Simulation summary

Cl on C's site next to P on C's site in 4H-SiC (space group P63mc) (in its lowest form at each charge) was studied in HSE06 (remark: the pair may not be bound; not checked against measurements), where its relaxation volume of the defect with charge +1, electron chemical potential at the VBM equals 24.9 Å3, its relaxation volume in charge state +1 with the Fermi level at the conduction band minimum equals 25.3 Å3, its linear strain dependence of the formation energy under in-plane biaxial tension on (001), defect charge +1, Fermi level pinned at the valence band edge equals -665 meV/%, its strain derivative of the defect formation energy for uniaxial stress along [100] (tensile strain positive), charge state +1, E_F at the VBM, minimum over defect orientations equals -301 meV/% and its max ∂E_form/∂ε for [100] uniaxial stress, tension positive, maximum taken over orientations, charge state q = +1, ε_F = VBM equals -236 meV/%.
The vacancy-iron pair (v(Y)–Fe(Y)) in cubic yttrium(III) oxide (space group Ia-3) (at the energy minimum of the migration path) was studied in HSE06 (remark: a rival form or path lies close; not checked against measurements), where its relaxation volume of the defect with charge -3, electron chemical potential at the VBM equals 5.5 Å3 and its relaxation volume in charge state -3 with the Fermi level at the conduction band minimum equals -8.5 Å3.